{"compound": "H-passivated Si(100)-2×1 surface made up of H–Si–Si–H dimers", "system": "band of the Si-H stretch of SiH bonded to three Si (one mode per cell) at the reacting site after the step Si-H* + HfBr4 → Si-HfBr3* + HBr, 1.2 nm² cell", "method": "DFT (PBEsol)", "remark": "the product may have lower forms", "harmonic frequency ω [1/cm]": 2098}
{"compound": "low quartz (silica)", "system": "(N_O + C_O) complex, charge +1, C1 symmetry, local vibrational mode: the highest of 2, mainly a stretch of N-C", "method": "PBEsol at r2SCAN's lattice", "remark": "its lab check passed, but had no case like this", "harmonic frequency ω [1/cm]": 1395}
{"compound": "hydroxylated α-Al2O3(0001), with 15.3 bridging OH per nm²", "system": "band of the bend of OH bonded to two Al and Mo (mixed with the bend of OH bonded to two Al; the highest in wavenumber of 4 such; one mode per cell) at the reacting site after the step O-H* + MoOCl4 → O-MoOCl3* + HCl, 1.4 nm² cell", "method": "DFT (PBEsol)", "remark": "such values missed their lab check in r2SCAN+rVV10; the product may have lower forms", "harmonic frequency ω [1/cm]": 1134}
{"compound": "amorphous Si3N4 with 4.3 NH2 and 4.3 NH per nm²", "system": "band of the antisymmetric N-H stretch of hydrogen-bonded NH2 bonded to Si (one mode per cell), 1.2 nm² cell", "method": "rev-vdW-DF2", "remark": "such values missed their lab check in r2SCAN+rVV10; one small patch, and a learned potential made the glass", "harmonic frequency ω [1/cm]": 3529}